We ran evGW0 from r²SCAN on MgCdZn2Te4 (space group I-42m) and found that its Eg^dir (evGW₀) is 2.66 eV.
We ran r²SCAN with spin-orbit coupling on the mercury gallium sulfide HgGa2S4 (space group No. 82) and found that its Rashba character of the spin texture around the conduction band minimum in r²SCAN is 0.00 % and its r2SCAN VBM valley splitting is 0.000 meV.
We ran r²SCAN+rVV10 on Hg2(OH)F3·H2O (space group No. 11) (remark: with spin-orbit coupling) and found that its energy relative to competing phases is 41 meV/atom.
When W4NaSi8N16 (space group No. 187) is calculated with r²SCAN, the density is 6.09 g/cc, the energy relative to competing phases is 49 meV/atom, the cohesive energy (E_coh) is 6.10 eV/atom and the N(EF) is 0.16 per eV per atom.
We ran r²SCAN on VTi2CN2 (space group No. 139) and found that its ΔHf is -1.5 eV/atom.
We ran HSE on TcBaK3Sb3F24 (space group No. 25) and found that its calculated band gap Eg is 3.7 eV.
We ran HSE on ZnGa4SnSi3O15 (space group P21/m) and found that its ΔHf is -2.2 eV/atom.
We ran r²SCAN on the (001) face of ScNiIn intermetallic (space group No. 51) (without spin polarization) and found that its surface formation energy is 1.2 J/m^2.
When Al19Ga2NiLaNa2O35 (space group No. 2) is calculated with r²SCAN, the largest atomic magnetic moment is 1.62 Bohr magnetons, the Js is 0.00 T and the energy by which FM order is favored over the best competing order is -2.2 meV per magnetic atom.
When MgTe2O5 (space group No. 60) is calculated with r²SCAN, the magnetic moment is 0.0 μB/atom.
We ran r²SCAN on the lead copper oxide PbCu2O4 (space group No. 88) and found that its average volume per atom is 12 Å^3/atom.
We ran r²SCAN+rVV10 on Sc4GeTe4 (space group No. 12) and found that its G-modulus is 36 GPa and its tensile modulus is 87 GPa.
When Zn(N3)2 (space group C2) is calculated with HSE, the ΔHf is 0.5 eV/atom. When Zn(N3)2 (phase not stated) is measured, the formation enthalpy is 52 kcal/mol (298.15 K).
When Fe7ZnSi4O16 (space group No. 31) is calculated with r²SCAN+U, the magnetic moment is 0.0 μB/atom.
When the strontium mercury hafnium oxide Sr16HgHf7O32 (space group No. 10) is calculated with r²SCAN, the average volume per atom is 15 Å^3/atom.
When the potassium sodium antimonide KNa2Sb (space group No. 225) is calculated with HSE, the calculated band gap Eg is 1.5 eV. In experiments on it, the band gap is 1.0 eV.
We ran r²SCAN on Nb2FeB2 (space group P4/mbm) and found that its calculated band gap Eg is 0.0 eV.
We ran r²SCAN on the calcium osmium silicide Ca3Os4Si4 (space group No. 139) and found that its calculated band gap Eg is 0.0 eV.
When the titanium iridium platinum germanide Ti4IrPt3Ge4 (space group No. 215) is calculated with r²SCAN, the incompressibility is 170 GPa.
We ran r²SCAN+U+rVV10 on the (601) surface of Cu2O (space group C2/m) (remark: may be polar) and found that its surface formation energy is 1.1 J/m^2.
When the rubidium copper antimonide Rb2CuSb (space group No. 63) is calculated with r²SCAN, the ΔHf is -0.4 eV/atom.
We ran HSE on Li8NiMn3O12 (space group P2) and found that its calculated band gap Eg is 3.2 eV.
When SnSrSiO5 (space group No. 15) is calculated with HSE, the calculated lowest direct bandgap is 5.30 eV, the density is 5.04 g/cc and the energy relative to competing phases is 15 meV/atom.
We ran r²SCAN on the (001) surface of SmRu2Si2 (space group Pnma) and found that its workfunction is 3.5 eV.
When Ba2PtCu2 intermetallic (space group No. 71) is calculated with r²SCAN, the surface energy for the energetically favored orientation and termination is 0.32 J/m^2 and the electron work function for the energetically most favorable surface orientation and termination is 2.09 eV.
We ran HSE on normal spinel SnMg2O4 and found that its calculated band gap Eg is 3.8 eV.
When the (001) surface of HfTi2O (space group Cmmm) is calculated with r²SCAN, the workfunction is 3.6 eV.
When Sc8Ti7N14 (space group P-1) is calculated with r²SCAN, the average volume per atom is 11 Å^3/atom.
When Cs2Rb6K6Si4Te3F24 (space group R-3m) is calculated with r²SCAN, the G-modulus is 8 GPa and the tensile modulus is 21 GPa.
We ran a hydrogen-like model (on r²SCAN's band mass) on H at an interstitial site (H_i) in bismuth copper sulfide BiCuS (space group No. 1) (remark: a hydrogen-like estimate) and found that its defect donor level below the conduction band edge is 0.02 eV and its depth of the defect's deepest level from the nearer band edge is 0.02 eV.
When WAs6O12 (space group No. 148) is calculated with r²SCAN, the density is 3.99 g/cc, the energy relative to competing phases is 58 meV/atom and the cohesive energy (E_coh) is 4.55 eV/atom.
We ran r²SCAN on the calcium cadmium hafnium sulfide CaCdHfS4 (space group No. 91) and found that its density is 4.54 g/cc, its energy relative to competing phases is 26 meV/atom and its cohesive energy (E_coh) is 4.73 eV/atom.